{"formula": "orthorhombic Au₅PdMg₂", "sg": "Pbam", "xc": "DFT-r2SCAN", "states at Fermi level with spin-orbit coupling [per eV per atom]": 0.34}
{"formula": "hexagonal IrNiTa", "sg": "P6₃/mmc", "xc": "DFT-r2SCAN", "states at Fermi level with spin-orbit coupling [per eV per atom]": 0.21, "cohesive energy with spin-orbit coupling [eV/atom]": 6.68}
{"formula": "tetragonal ZnCo₅Hf₄", "sg": "P4/mmm", "xc": "DFT-r2SCAN", "states at Fermi level with spin-orbit coupling [per eV per atom]": 0.46, "cohesive energy with spin-orbit coupling [eV/atom]": 5.21}
{"formula": "Co2SnGe", "sg": "P21/c", "xc": "DFT-r2SCAN", "states at Fermi level with spin-orbit coupling [per eV per atom]": 0.63}
{"formula": "orthorhombic BiZn₂Y₆", "sg": "Immm", "xc": "DFT-r2SCAN", "states at Fermi level with spin-orbit coupling [per eV per atom]": 0.62}
{"formula": "HfMnGa2", "sg": "P4/mmm", "xc": "DFT-r2SCAN", "states at Fermi level with spin-orbit coupling [per eV per atom]": 0.36}
{"formula": "tetragonal Ir₃RuY₂P₄", "sg": "P4̄m2", "xc": "DFT-r2SCAN", "states at Fermi level with spin-orbit coupling [per eV per atom]": 0.34, "cohesive energy with spin-orbit coupling [eV/atom]": 5.82}
{"formula": "Sc4AuAsSe2", "sg": "P2/m", "xc": "DFT-r2SCAN", "states at Fermi level with spin-orbit coupling [per eV per atom]": 0.56}